With r2SCAN, we obtain for LiBa$_2$LaBe$_2$(CO$_3$)$_6$ (C2) a computed E$_g$ of 5.15 eV.